DFT results

Formula  System  Theory  Remark  s-projected atomic spin population (PAW sphere) [electrons]  Atomic p spin population (PAW sphere) [electrons]  d-orbital spin population in the atom's PAW sphere [electrons]
amorphous InGaZnO4 (a-InGaZnO4)  Ga atom (neighbours O at 1.85, 1.86 and 1.87 Å; nearest metal Zn at 2.87 Å; 3.91 Å from the defect) with the most spin in its sphere at an O vacancy (charge +1; the missing O was bonded to 2 Ga and 1 Zn; nearest metals Ga at 2.3 Å, Zn at 2.7 Å, Ga at 3.2 Å, Ga at 3.3 Å and Zn at 3.5 Å)  r2SCAN  a learned potential made the glass; this form is never the stable one in HSE06  0.069  0.097  0.006